ZnAl2S4, two-dimensional crystal, 180°-twisted bilayer, S-on-S stacking by vdW-DF-cx -> calculated band gap 0.0 eV
cubic AlN [F-43m, #216] by PBEsol0 -> calculated band gap 5.2 eV [experimental value: band gap = 5.34 eV (zinc blende, indirect)]
Hf2S2TeSe [P3m1, #156], (1+1) SL by PBE+D3(BJ) -> calculated band gap 0.0 eV
AlGaSb2 [P3m1] by HSE06 -> calculated band gap 0.7 eV
InGaSeTe, two-dimensional crystal, double layer, interlayer rotation 180°, Te at the Se top site by r2SCAN+D3(BJ) -> calculated band gap 1.6 eV
Cd2AsCl [P3m1, #156] by PBEsol0 -> calculated band gap 0.0 eV
Pb2CSi [P-4m2, #115] by r2SCAN -> calculated band gap 0.0 eV
CsRbSe [P4/nmm, #129], (1+1) SL by r2SCAN -> calculated band gap 2.2 eV
AgGaTe2 [P3m1, #156] by PBEsol -> calculated band gap 0.0 eV [experimental value: AgGaTe2 (chalcopyrite, I-42d): band gap = 1.32 eV (direct)]
InGaAsP [Pmm2, #25], (1+1) SL by PBE+D3(BJ) -> calculated band gap 0.4 eV
Mg2SeS [P4/mmm, #123], (3+3) SL by PBE0@PBE -> calculated band gap 3.8 eV
chalcopyrite ZnGeAs2 by LDA (remark: doubtful: the gap is so narrow that the bands may be crossed or inverted) -> calculated band gap 0.1 eV [experimental value: band gap = 1.15 eV (chalcopyrite, 300 K)]
Bi2Te3, two-dimensional crystal by PBE+D3(BJ) -> calculated band gap 1.1 eV
WSSe, two-dimensional crystal, bilayer, 180° twist, S above a hollow site by LDA -> calculated band gap 1.1 eV
LiAg2Ge [Fm-3m, #225] by WC -> calculated band gap 0.0 eV
MoSSe, two-dimensional crystal by r2SCAN -> calculated band gap 1.8 eV
MoSe2, sheet by LDA -> calculated band gap 1.6 eV
GaInO3 [Cm, #8] by PBEsol -> calculated band gap 1.2 eV [experimental value: GaInO3 (β-Ga2O3 type, C2/m): band gap = 3.3 eV (approximate)]
GaSe, two-dimensional crystal by PBEsol -> calculated band gap 2.0 eV
TaSTe, two-dimensional crystal, 180°-twisted bilayer, S-on-S stacking by PBE+D3(BJ) -> calculated band gap 0.0 eV
MgSnO3 [R3m, #160] by PBEsol -> calculated band gap 1.1 eV [experimental value: MgSnO3 (phase not stated): optical gap = 3.38 eV (film, direct allowed, spray-deposited from 1:1 Mg:Sn solution, annealed at 500 C, Tauc plot)]
HfSSe [P3m1, #156] by r2SCAN -> calculated band gap 0.9 eV
Mg3As2 [Pn-3m] by GLLB-SC -> calculated band gap 2.1 eV [experimental value: Mg3As2 (cubic, Ia-3): band gap = 2.6 eV]
SiTe2, two-dimensional crystal by PBE+D3(BJ) -> calculated band gap 0.0 eV
B1 AgCl by BLYP -> calculated band gap 1.0 eV [experimental value: band gap = 3.33 eV]
rutile GeO2 [P42/mnm] by PBEsol -> calculated band gap 1.6 eV [experimental value: band gap = 4.68 eV (rutile)]
Al2CO [R3m] by r2SCAN -> calculated band gap 0.0 eV
InGaS2, two-dimensional crystal, double layer, interlayer rotation 180°, S at the In top site by HSE06@PBE -> calculated band gap 2.3 eV
Ba2Sb [I4/mmm, #139] by PBEsol -> calculated band gap 0.0 eV
CaPbCl4 [R-3m], 1 + 1 superlattice by PBEsol -> calculated band gap 4.0 eV
Zn2GeS4 [I-42m, #121] by HSE06@PBE -> calculated band gap 3.5 eV
B3 AlP by PBEsol -> calculated band gap 1.5 eV [experimental value: band gap = 2.45 eV (zincblende, 298 K, indirect)]